crystal & case & method & minimum Sc-Cu distance [angstrom] & Bader charge on the scandium solute [e] & increase in normal expansion over the pure, solute-free grain boundary [angstrom] \\
\hline
Sc at the Σ9 (221)[1$\bar{1}$0] symmetric tilt boundary in face-centred cubic Cu & substituting for Cu, 1.3 solute atoms per nm² & r2SCAN & 2.47 & 1.58 & 0.06 \\